[AM05] Hf6Mo3TlIn2 (Cmmm): density of electronic states g(E) within roughly 0.4 eV on either side of the Fermi level = 0.574 states/eV per atom